DFT results

Formula & Space group & System & Theory & Remark & Substitution energy [eV] \\
\hline
trigonal SnGe4C & P3m1 & Ga dopant on a Sn site (GaSn), on 1 of 4 sublattice sites & PET-OMAD-S (machine-learned potential) & - & -0.65 \\
Sn2Ge2SeTe3 & Pm & Bi substituting for Sn (8-fold site), 1 in 8 & r²SCAN+rVV10 & - & 0.84 \\
AlB2-type YB2 & P6/mmm & Sc substituting for Y, 1 in 8 & PBE & - & -0.52 \\
monoclinic ordered W0.75Mo0.25Si2 & P2/m & Nb dopant on a W site (NbW) (site 1 of 2), on 1 of 6 sublattice sites & PBEsol & - & -0.34 \\
hexagonal LaPt2Zn & P63/mmc & Al dopant on a Zn site (AlZn) (site 1 of 3), on 1 of 6 sublattice sites & PET-MAD-S 1.6 (machine-learned potential) & - & -0.65 \\
ScInN2 & R-3m & Hf substituting for Sc, 1 in 7 & PBE & doubtful & 0.89 \\
orthorhombic ordered Mg0.5Zn0.5O & I212121 & Ga dopant on a Zn site (GaZn), 1-in-8 doping, with -1% equibiaxial strain parallel to (100) & r²SCAN+D3(BJ) & doubtful: it includes the strain energy of another functional's geometry & 0.55 \\
monoclinic GeSi2 & Cm & As dopant on a Si site (AsSi) (site 8 of 8), on 1 of 16 sublattice sites & SevenNet-0 (machine-learned potential) & - & -0.12 \\
tetragonal RuNiSi4 & P4/mmm & Pt dopant on a Ru site (PtRu), on 1 of 4 sublattice sites & vdW-DF-cx & doubtful: it includes the strain energy of another functional's geometry & -0.57 \\
WMoS3Te & P3m1 & Br substituting for S (site 2 of 3), under +3% of biaxial strain in the (0001) plane (on the ordered crystal's own axes), 1 in 12 & vdW-DF-cx & doubtful: it includes the strain energy of another functional's geometry & 1.53 \\
ZnGeN2 & R3m & O substituting for N (next to 1 Ge and 3 Zn), under -0.8% of biaxial strain in the (0001) plane (on the ordered crystal's own axes), 1 in 14 & SevenNet-l3i5 (machine-learned potential) & - & -2.70 \\
BaSr2Hf3O9 & P4/mmm & P substituting for O (site 2 of 4), 1 in 18 & PBEsol & - & 7.34 \\